Calculated properties

Formula, Space group, Theory, Cation-site CO adsorption energy [eV]
double perovskite Sr2NiWO6(100) surface, I4/m, r2SCAN+U, -0.31